{"compound": "orthorhombic FeCo2B(121)", "space_group": "Pnma, no. 62", "method": "r2SCAN", "surface formation energy [J m-2]": 2.68}
{"compound": "tetragonal Mg2HgCdSe4(118)", "space_group": "P-4m2, no. 115", "method": "r2SCAN+rVV10", "surface formation energy [J m-2]": 0.50}
{"compound": "Sc4TiN5", "space_group": "I4/mmm", "system": "(112) surface", "method": "r2SCAN", "surface formation energy [J m-2]": 1.65}
{"compound": "Sc6Co16Si7", "space_group": "Fm-3m", "system": "(311) surface", "method": "r2SCAN", "surface formation energy [J m-2]": 2.29}
{"compound": "hexagonal RbInMo6Se6(21-30)", "space_group": "P-6, no. 174", "method": "r2SCAN", "remark": "perhaps lowered by a distortion", "surface formation energy [J m-2]": 0.19}
{"compound": "orthorhombic ThWGe2(102)", "space_group": "Pnma, no. 62", "method": "r2SCAN+rVV10", "surface formation energy [J m-2]": 1.52}
{"compound": "rhombohedral Y4Rh9Si5(11-29)", "space_group": "R-3m, no. 166", "method": "r2SCAN", "surface formation energy [J m-2]": 1.81}
{"compound": "orthorhombic Sc3Sb(010)", "space_group": "Cmcm, no. 63", "method": "r2SCAN+rVV10", "surface formation energy [J m-2]": 1.02}
{"compound": "triclinic KNaMg3O4(010)", "space_group": "P-1, no. 2", "method": "r2SCAN", "surface formation energy [J m-2]": 0.82}
{"compound": "cubic SrCuGa(221)", "space_group": "P213, no. 198", "method": "r2SCAN+rVV10", "surface formation energy [J m-2]": 1.07}
{"compound": "cubic Sm3Au3Sb4(110)", "space_group": "I-43d, no. 220", "method": "r2SCAN+rVV10", "remark": "may be polar", "surface formation energy [J m-2]": 1.23}
{"compound": "orthorhombic Sc3AuN(121)", "space_group": "Imma, no. 74", "method": "r2SCAN", "surface formation energy [J m-2]": 1.71}
{"compound": "orthorhombic GdCoGa2(131)", "space_group": "Cmmm, no. 65", "method": "r2SCAN", "surface formation energy [J m-2]": 1.31}
{"compound": "CaAcIn", "space_group": "P63/mmc", "system": "(21-30) surface", "method": "PBEsol", "surface formation energy [J m-2]": 0.88}
{"compound": "orthorhombic Ba8Sr8ZrTi15O48(001)", "space_group": "Imm2, no. 44", "system": "same facet, different termination", "method": "r2SCAN", "remark": "may be polar", "surface formation energy [J m-2]": 1.34}
{"compound": "orthorhombic Mg2Al2O5(010)", "space_group": "Ima2, no. 46", "method": "r2SCAN", "surface formation energy [J m-2]": 1.48}
{"compound": "tetragonal La6Pb3N2(001)", "space_group": "I4/mmm, no. 139", "method": "r2SCAN", "surface formation energy [J m-2]": 0.41}
{"compound": "trigonal PdAu2Te6(2-1-11)", "space_group": "P-31m, no. 162", "method": "r2SCAN+rVV10", "surface formation energy [J m-2]": 0.38}
{"compound": "trigonal Fe5Si(11-20)", "space_group": "P-3m1, no. 164", "method": "r2SCAN", "surface formation energy [J m-2]": 2.27}
{"compound": "Zn3Ga2Se6", "space_group": "R3", "system": "(10-10) surface", "method": "r2SCAN", "surface formation energy [J m-2]": 0.49}
{"compound": "rhombohedral CsYSe2(10-14)", "space_group": "R-3m, no. 166", "method": "r2SCAN+rVV10", "surface formation energy [J m-2]": 0.43}
{"compound": "rhombohedral Pd20Sb7(12-32)", "space_group": "R-3, no. 148", "method": "r2SCAN+rVV10", "surface formation energy [J m-2]": 1.54}
{"compound": "monoclinic Zr2CuSi2(31-1)", "space_group": "C2/m, no. 12", "method": "r2SCAN", "surface formation energy [J m-2]": 1.93}
{"compound": "tetragonal NaTaO3(100)", "space_group": "P4/mbm, no. 127", "method": "r2SCAN", "surface formation energy [J m-2]": 1.21}